Calculated properties

At the r²SCAN level, Cr3Ru in Immm shows a volume of 12 Å³ per atom.

According to r2SCAN+rVV10+SOC, In3AlSbAs3 in Pmm2 (under 2 GPa pressure) has a volume of 27 Å³ per atom.

According to HSE, MnHgSeTe in Cm has a volume of 31 Å³ per atom.

According to HSE, Zr2InAl in P4/mmm (under biaxial strain of -1% in the (100) plane) has a volume of 20 Å³ per atom.

At the r²SCAN level, AlBN2 in R3m (under 6 GPa pressure) shows a volume of 8 Å³ per atom.

According to GGA-PBEsol, AgTaCl6 in R-3 (under 1.5 GPa pressure) has a volume of 23 Å³ per atom.

According to TM, TiNiGe in Pnma (+1.5% biaxial strain in the (001) plane) has a volume of 14 Å³ per atom.

At the HSE level, MgScNO in Pmma shows a volume of 12 Å³ per atom.

At the r²SCAN level, pyrite-type CdO2 shows a volume of 13 Å³ per atom.

According to BEEF-vdW, NbTa2Mo3 in Amm2 has a volume of 17 Å³ per atom.

According to GGA-PBEsol, TiAlSe in P4/nmm has a volume of 17 Å³ per atom.

At the r²SCAN level, La2PdZnAs2O2 in P-4m2 (+1.6% uniaxial strain along [100]) shows a volume of 19 Å³ per atom.